Compound, Space group, Method, Formation energy [eV/atom]
BaIr2In8, "C2/m, No. 12", DFT-r2SCAN, -0.3
PdSi64, R-3m, DFT-r2SCAN, 0.0
CdH2P2O7, C2/c, DFT-r2SCAN, -1.9
CaCuF4, "Cmc21, No. 36", DFT-r2SCAN, -3.0